First-principles data

optB88-vdW//rev-vdW-DF2 run on Ti(CH3)2 adsorbed on Si-terminated C49-TiSi2(021) (axes a < c < b) (remark: the same calculation in rev-vdW-DF2 missed its lab check; a bond is so stretched that an adsorbate may be little more than its pieces) finished: formation energy referenced to solid Ti and gas-phase CH4 and H2 = 0.07 eV
rev-vdW-DF2 run on RuCp(CO) adsorbed on Ru(0001) (remark: this method missed its lab check) finished: ΔE_form (ref. Ru(s), CH4(g), H2O(g), H2(g)) = 5.71 eV
HSE06 (relaxed in HSE06) run on an interstitial O2 molecule in amorphous In-Ga-Zn oxide (In:Ga:Zn = 3:1:1), at a site beside a void where it rests at charge 0 as a triplet O2 molecule, with O bonded to no metal, and O bonded to no metal, Fermi level at the conduction band minimum, against O2 gas (remark: a learned potential made the glass; not checked against measurements, and a related check on crystals missed; without dispersion; one site in one model) finished: charged-state formation energy (q = 0) = 0.79 eV, charged-state formation energy (q = -1) = 0.72 eV, charged-state formation energy (q = -2) = 0.69 eV
HSE06 run on interstitial F in amorphous In-Zn oxide (In:Zn = 1:2), at a site where it rests at charge -1 as a fluoride ion, with F bonded to Zn at 1.97 Å, Zn at 2.05 Å, Zn at 2.40 Å, Fermi level at the conduction band minimum, against ½F2 (remark: a learned potential made the glass; not checked against measurements; one site in one model) finished: charged-state formation energy (q = -1) = -2.83 eV
optB88-vdW//rev-vdW-DF2 run on cyclo[C(C)CHCHCHCHCH]* on Mo(110) (remark: the same calculation in rev-vdW-DF2 missed its lab check) finished: reaction energy of formation from gaseous CH4 and gaseous H2 = 5.43 eV
HSE06 run on silicon vacancy (V_Si) near the interface of SiO2 with (001)-oriented Si0.75Ge0.25 coherently strained to silicon, 8.9 Å into the Si0.75Ge0.25 from interface 2, at a site bonded to 1 Ge + 3 Si, Fermi level at the VBM of Si0.75Ge0.25, against Si (remark: one site in one model; not checked against measurements) finished: ΔH_f (q = +2) = 4.20 eV, ΔH_f (q = 0) = 3.76 eV
r2SCAN+rVV10//rev-vdW-DF2 run on Mo(PF3)4 on the Si-terminated (110) surface of Mo3Si (remark: the same calculation in rev-vdW-DF2 missed its lab check) finished: ΔE_form (ref. Mo(s), HF(g), PH3(g), H2(g)) = -10.17 eV
r2SCAN run on interstitial H near the interface of amorphous HfO2 on amorphous In3GaZn2O8, 6.2 Å into the amorphous HfO2 from interface 2, bonded to 1 O at charge +1, bonded to 3 Hf at charge -1, Fermi level at the VBM of amorphous In3GaZn2O8, against H2 molecules (remark: one site in one model; not checked against measurements) finished: ΔH_f (q = +1) = -2.32 eV, ΔH_f (q = -1) = 3.62 eV